compound & space group & method & bulk modulus [GPa] \\
\hline
thallium copper oxide TlCuO & C2/c & r²SCAN+U & 15 \\
lithium ruthenium phosphide LiRuP & P4/nmm & DFT-PBEsol & 87 \\
Na6Bi2Mg2HgCdO12 & P2 & DFT-r2SCAN & 92 \\
Mo8BS16Br3 & R3 & r²SCAN+rVV10 & 43 \\
Al2Zr2GeO6(BO3)2 & C2 & DFT-r2SCAN & 218 \\
platinum sulfide Pt3S2 & Cmmm & r²SCAN+rVV10 & 144 \\
CaCrP2O7 & Cc & r²SCAN+U & 98 \\
Co5Si9P & P-1 & DFT-r2SCAN & 197 \\
nickel iron oxide Ni2FeO4 & Imma & DFT-r2SCAN & 200 \\
barium tin oxide BaSnO2 & Cc & DFT-r2SCAN & 54 \\
Mg4TiN4 & P-1 & DFT-r2SCAN & 132 \\
Na3Li2BaNbNiAs4 & P1 & DFT-r2SCAN & 37 \\
Rb6Ni5O9(O2) & P-1 & r²SCAN+U & 26 \\
lithium lanthanum oxide LiLa2O3 & Immm & DFT-PBEsol & 133 \\
NbOF & P63mc & r²SCAN+rVV10 & 92 \\
dysprosium copper silicide DyCu2Si2 & I4/mmm & DFT-r2SCAN & 127 \\